First-principles data

According to RPA+ on HSE06's orbitals, H interstitial migration in zincblende BN (+1 charge state) (remark: this method missed its lab check) has a migration barrier (in all three dimensions) of 0.40 eV.
According to HSE06, O interstitial migration in orthorhombic YF3 (-2 charge state) has a migration barrier (within the (1 0 0) plane) of 0.99 eV.
According to RPA+ on r²SCAN's orbitals, In migration by the interstitial mechanism in ZnS (zinc-blende, charge +1) (remark: this method missed its lab check) has a migration barrier (in all three dimensions) of 0.29 eV.
At the r²SCAN on a learned potential's paths level, Li vacancy migration in lithium tantalum niobium oxide Li2TaNbO6 (R3) (ion charge: 1, path: the easiest) shows a migration barrier of 1.30 eV.
According to RPA+ on r²SCAN's orbitals, Be migration by the interstitial mechanism in ZnO (wurtzite, charge +2) (remark: this method missed its lab check) has a migration barrier (within the (0 0 1) plane) of 0.72 eV.
At the r2SCAN level, Ag interstitial migration in corundum Al2O3 (+2 charge state, unpaired electrons: 1) (remark: this method missed its lab check) shows a migration barrier (in all three dimensions) of 2.06 eV.
According to RPA+ on HSE06's orbitals, Ru migration by the interstitial mechanism in GaAs (zinc-blende, charge +2) (remark: At the highest saddle the closed shell isn't the lowest electronic state; If the spin changes on the way, to 2 unpaired electrons, the barrier in r2SCAN in the smaller cell could be as low as 1.29 eV; If the spin changes on the way, to 4 unpaired electrons, the barrier in r2SCAN in the smaller cell could be as low as 1.36 eV) has a migration barrier (in all three dimensions) of 1.69 eV.
At the r2SCAN level, K migration by the interstitial mechanism in GaP (F-43m) (zinc-blende, charge +1) shows a migration barrier (in all three dimensions) of 1.22 eV.
At the r²SCAN on a learned potential's paths level, Cu interstitial migration in B2 ScCu (Pm-3m) (path: the easiest) shows a migration barrier of 0.40 eV.
At the HSE06 on a learned potential's paths level, Mg interstitial migration in magnesium cadmium telluride MgCdTe2 (R3m) (ion charge: 2, path: the easiest) shows a migration barrier of 0.74 eV.
According to HSE06, C interstitial migration in zincblende BAs (-2 charge state) has a migration barrier (at least along [0 0 1]) of 1.44 eV.
According to HSE06, H interstitial migration in β-Si3N4 (-1 charge state) has a migration barrier (along [0 0 1]) of 0.78 eV.